SevenNet-l3i5 (machine-learned potential) gives NaBiZr2O6 in P4/mmm a ΔH_f of -2.4 eV atom⁻¹.
GGA-PBE gives KBaI3 in P4/mbm a ΔH_f of -1.7 eV atom⁻¹.